compound & space group & case & functional & result \\
\hline
FrKCl$_2$(11$\bar{2}$0) surface & R$\bar{3}$m, no. 166 & 4.7 Å film & DFT (PBEsol) & CBM depth below vacuum 1.40 eV \\
L10 VRh(1 1 0) surface & - & 3.8 Å film & HISS & N(E) within ~0.2 eV of E$_F$ 0.773 states/eV per atom \\
ordered Si$_{0.625}$Ge$_{0.375}$O$_2$ & P1, no. 1 & - & r2SCAN meta-GGA & calculated bandgap energy 5.15 eV \\
CoSn4 & Ccce & (110) surface, 5.4 Å film & DFT-LDA & WF 4.55 eV \\